{"formula": "Pb₃HgS₂Te₂", "sg": "P3m1", "xc": "HSE06", "formation energy [eV/atom]": -0.32}
{"formula": "Ta₄P₄TeSe₃", "sg": "C2", "xc": "HSE06", "formation energy [eV/atom]": -0.71}